DFT results

Formula & Case & Method & Remark & Total energy change on polarization reversal with the dopant configuration frozen [meV per formula unit] & P_s = ΔP/2 along the c axis [μC/cm2] \\
\hline
HfO₂:Fe (Pca2₁, 12.5% cation-site substitution, 3.12% of O sites vacant for charge balance) & zero stress, single Hf₂₈Fe₄O₆₂ SQS cell, homogeneous polarization switching with polar and spacer layers interchanged & LDA & not checked against measurements; an electronic state is unsure & 46.4 & 48.5 \\
HfO₂:Ba (Pca2₁, 3.12% cation-site substitution, 1.56% of O sites vacant for charge balance) & zero stress, single Hf₃₁BaO₆₃ SQS cell, homogeneous polarization switching with polar and spacer layers interchanged & LDA & not checked against measurements & 31.0 & 52.0 \\